crystal	space group	system	method	remark	result
4H-SiC	#186	Mn_Si defect, 4H polytype, quasi-cubic Si site, q = -1, spin moment 4 μB, without phonon-carrier scattering, isotropic average	HSE06 (partly with r2SCAN force constants) + T-matrix and Boltzmann transport	the same calculation in r2SCAN missed its lab check on dopants that give free carriers; the defect's scattering is probably a little low; leaves out scattering by the defect's spin or reorientation; rough, as it's largely extrapolated to long waves; rough, as its electronic state depends on the k-points	lattice part of the thermal conductivity at 300 K with 1 × 10²¹ defects per cm³ 69.1 W/m·K
rutile-type TiO2 with 1 substitutional Er on the Ti sublattice and 1 interstitial H per 16-formula-unit cell	-	stress-free P1 phase, most stable arrangement tested, ideal rutile frame with a ≤ b, single-domain state at fixed strain and 0 K	r2SCAN+rVV10 with PBEsol's Born charges and ε∞	this method missed its lab check; the rutile cell can't hold a distortion that may lower it; the cell is polar, so this may be a frozen ferroelectric's response; undoped rutile TiO2 comes out much too soft	secant permittivity along c between ±1 MV/cm 264; ΔPc at 1 MV/cm (E ∥ c, stiffer sense) 17.40 μC/cm²; charged energy density at 1 MV/cm along c, in the less polarisable sense 7.69 J/cm³; change in c-axis polarization on applying 1 MV/cm along c with the softer polarity 29.21 μC/cm²; U_stored (E = 1 MV/cm, E ∥ c, softer polarity) 11.38 J/cm³
nitrogen atom adsorbed on the (10-10) surface of ruthenium	-	adsorbate density 10.1 N nm⁻² (7/cell), lowest-energy position of the weakest-bound atom, remaining adsorbates on the surface	rev-vdW-DF2	metastable, as a structure with two adatoms bonded lies lower	lowest of the three vibrational frequencies of N (host atoms fixed) 373 cm^-1; intermediate frequency among the three frozen-host vibrational modes of the nitrogen atom 468 cm^-1; frequency ν of the stiffest of the three localized N modes with the host held fixed 617 cm^-1
oxygen interstitial (O_i) in amorphous InGaZnO4	-	-	HISS	a learned potential made the glass; not checked against measurements; it may sooner change its charge at some sites; a lower hop is often missed	standard deviation over sites of the lowest single-hop barrier (charge -2, the spare oxide ion moves on) 0.39 eV
dissociation of adsorbed AlH2(N(CH3)3) into adsorbed AlH2 and adsorbed N(CH3)3 on Al-terminated NiAl(100)	-	-	harmonic transition-state theory on optB88-vdW//rev-vdW-DF2	the same calculation in rev-vdW-DF2 missed its lab check on barriers; only an estimate, as no saddle converged	log10(k1/s⁻¹), forward step, T = 200 °C 4.6; log10(k1/s⁻¹), forward step, T = 300 °C 6.2; log10(k1/s⁻¹), forward step, T = 400 °C 7.2; 300 °C reverse rate constant per site at unit coverages, log10(k/s⁻¹) 5.7
Zr-site Si in amorphous Ru50Zr50	-	site-averaged	PBEsol on r2SCAN geometries	not checked against measurements; a learned potential made the glass; only 1 site gave a value; sites were chosen for an easy hop of the host's atom	energy gained on bringing a Zr vacancy from far away to a neighbouring site 0.02 eV; migration barrier into a neighboring Zr vacancy 0.20 eV
H out-diffusion at Si-terminated Mo3Si(110)	-	H adlayer at 10.3 at./nm² (7 at./cell), only the most weakly held atom starting below the surface, from its energetically preferred site within a depth of 2.15 Å to its preferred surface site	BEEF-vdW on rescaled rev-vdW-DF2 geometries	not checked against measurements; a lower route may have been missed	Ea (overall, without ZPE) 0.38 eV
ferroelectric Pca2_1 Hf0.5Zr0.5O2(001) film sandwiched between Ti-terminated TiN(111) electrodes under short-circuit conditions	-	8 cation planes thick, ordered alloy, rock-salt TiN strained to fit the film, single domain, polarization counted from cubic fluorite, with Si in place of all the outermost cations at its top interface, at the top electrode	LDA on r2SCAN+rVV10 geometries	the same calculation in r2SCAN+rVV10 missed its lab check; an interface reacted; includes any change in the interface's bonding	electron barrier change ΔΦn upon polarization switching (away from the electrode minus toward it) 1.04 eV
polar-oriented GaN with SiO2 overlayers	-	Ga atom (bonded to 2 N at 1.87 to 1.91 Å, 1 O at 1.93 Å and 1 F at 2.08 Å; bonded to the added F; 0.7 Å into the GaN from the interface at the Ga face (0001) of GaN) at an N vacancy with added F (charge +2; 1.4 Å into the GaN from the interface at the Ga face (0001) of GaN) in a stack	r2SCAN ΔSCF on HSE06 geometries	atoms' shifts narrowly missed their lab check; one small model of the interface; a final state kept from drawing electrons into an empty level	Ga 2p CLS vs. the same atom with the defect absent 1.54 eV
amorphous mixed oxide of indium, gallium and zinc in the atomic proportions 2:1:2	-	O atom (bonded to 1 In, 1 Ga and 1 Zn; 3.03 Å from the defect) at interstitial H (charge +1; as a hydroxyl; nearest metals Ga at 2.4 Å, Zn at 2.4 Å, Ga at 2.9 Å, Zn at 3.0 Å and In at 3.3 Å)	r2SCAN meta-GGA	not checked against measurements; a learned potential made the glass; without the cell's charged background, about 0.2 eV higher per unit of positive charge; with the core hole its sign may differ	initial-state O 1s core-level shift (CLS) from the mean O binding energy in the defect-free film -0.45 eV; initial-state contribution to the O 1s binding energy shift, referenced to the same atom with no defect present 0.07 eV
α-Al2O3	-	nearest-neighbor N_O–Cu_i pair, charge +1, spin 1/2, about C1 symmetry, nucleus: Al with 5 O at 1.83 to 2.12 Å and 1 N at 1.88 Å, 2.8 Å from the atom with the most spin	r2SCAN on HSE06 geometries	-	quadrupole coupling constant CQ(²⁷Al) -8.20 MHz; spin density integrated over the atom's Voronoi cell 0.000 electrons
BCl2F + HF → BClF2 + HCl protolysis transition state in the gas phase	-	reaction path with spin multiplicity 1	ωB97X-D3(BJ)	-	incipient H–Cl bond distance 1.57 Å; Mayer bond index for the forming H-Cl bond 0.48
gaseous CoEt(CO)4	-	name: tetracarbonyl(ethyl)cobalt	ωB97M-V without VV10//ωB97X-D3(BJ)	not checked against measurements	isotropic static electronic polarizability 17.0 Å^3
interstitial H in amorphous In-Ga-Sn oxide (In:Ga:Sn = 4:1:1)	-	mean over samples	DD-PBE0	a learned potential made the glass; the activation energy is too high, to judge by measurements on In-Ga-Zn oxides	Em (long-range, from the deepest site), q = +1 1.43 eV
NH* → H* + N* on Rh(100)	-	-	r2SCAN+rVV10//rev-vdW-DF2	not checked against measurements	reaction energy for separately adsorbed reactants and products 0.18 eV
Ga vacancy near the interface of coherently strained Al0.25Ga0.75N on GaN(0001)	-	interface 1: Ga-polar GaN(0001) against Al0.25Ga0.75N, site 6.2 Å into GaN with 4 N neighbours	r2SCAN meta-GGA	one site in one model; the same calculation in HSE06 missed its lab check	Fermi level position above the GaN VBM where the stable charge state changes between 0 and -1 0.95 eV; Fermi level position above the GaN VBM where the stable charge state changes between -1 and -2 1.34 eV; Fermi level position above the GaN VBM where the stable charge state changes between -2 and -3 1.75 eV